* monoclinic HfO2 (P21/c), Al on Hf's site next to Nb on Hf's site, charge -1, spin 1/2, about C1 symmetry, nucleus: Nb with 7 O at 2.02 to 2.25 Å, part of the defect and with the most spin: DD-PBE0 on HSE06 geometries (remark: transition-metal guests' couplings missed their lab check; much of the isotropic part may be the PAW potential's error; the PAW potential put a test molecule's isotropic part far off; the orbital term is left out, and may be large) isotropic ⁹³Nb hyperfine coupling a -244 MHz
* m-zirconia, F–Nb complex (F(i)–Nb(Zr)), charge -1, spin 1/2, about C1 symmetry, nucleus: Nb with 7 O at 1.97 to 2.39 Å, part of the defect and with the most spin: r2SCAN on HSE06 geometries (remark: transition-metal guests' couplings missed their lab check; much of the isotropic part may be the PAW potential's error; the PAW potential put a test molecule's isotropic part far off; the orbital term is left out, and may be large; in a test radical the isotropic part was over 25% off the all-electron value) isotropic ⁹³Nb hyperfine coupling a -211 MHz